First-principles data

| formula | symmetry | method | ΔE$_{f}$ [eV/atom] |
|---|---|---|---|
| Bi$_{2}$Sr$_{3}$O | Pbam | DFT-r2SCAN | -1.61 |
| IrTi$_{3}$O | Cmcm | DFT-r2SCAN | -1.61 |
| Al$_{2}$Pd$_{7}$IrCa$_{2}$ | Pmmm | DFT-r2SCAN | -0.61 |
| Co$_{2}$TiScSi$_{2}$ | P2$_{1}$/m | DFT-r2SCAN | -0.76 |
| NbZr$_{2}$N$_{3}$ | P$\bar{3}$m1 | DFT-PBEsol | -1.68 |
| Y5CuAgBi | Fmmm | DFT-PBEsol | -0.41 |
| Al$_{3}$GaMn | Imma | DFT-r2SCAN | -0.08 |
| YSb5O14 | P21 | DFT-r2SCAN | -1.75 |
| SnGaLa | P3m1 | DFT-r2SCAN | -0.81 |
| Zr$_{3}$NaC$_{2}$O$_{2}$ | R$\bar{3}$m | DFT-r2SCAN | -1.96 |
| Ba4TiN4 | P-1 | r2SCANh | -1.02 |
| Cr$_{2}$Ba$_{3}$O$_{8}$ | C2 | r2SCAN+U | -2.69 |
| AcRb$_{2}$F$_{5}$ | Cmcm | DFT-r2SCAN | -3.65 |
| Mn$_{2}$HfN | P4/nmm | DFT-r2SCAN | -0.93 |
| Sn$_{6}$Pt$_{2}$Ni | Immm | DFT-r2SCAN | -0.33 |
| Y6Al4Zr6N9 | P-3m1 | DFT-r2SCAN | -1.53 |
| Ba$_{3}$B$_{2}$Te$_{6}$ | R$\bar{3}$c | DFT-HSE06 | -0.94 |
| Ba$_{3}$AgP$_{8}$F$_{48}$ | Amm2 | HSE06+D3 | -2.90 |
| BiLaO$_{3}$ | R3c | DFT-r2SCAN | -2.45 |
| Hf5Ge4 | P41212 | DFT-r2SCAN | -0.76 |
| Ge$_{15}$Si$_{2}$ | F$\bar{4}$3m | DFT-HSE06 | 0.04 |
| Ni$_{3}$Ba$_{2}$K$_{2}$TeO$_{12}$ | P$\bar{3}$m1 | r2SCAN+U | -1.60 |
| Cu$_{3}$FeBa$_{2}$As$_{4}$ | P4$_{2}$/mcm | DFT-r2SCAN | -0.65 |
| IrPt2 | P-3m1 | DFT-r2SCAN | 0.06 |